Calculated properties

Formula; Case; Theory; Shortest Al-Al distance in the cluster [Å]; Shortest adsorbate–N(surface) distance [Å]; Overall charge state of the cluster from Bader charge analysis [e]; Cluster-projected net spin moment, Hirshfeld scheme [Bohr magnetons]; Cluster/support interaction energy with the isolated cluster kept at its adsorbed geometry (positive for attraction) [eV]
5-atom Al cluster on bare β-Mo2N(001); most stable 3D or vertical isomer; PBEsol; 2.62; 1.96; 2.17; 0.0; 11.39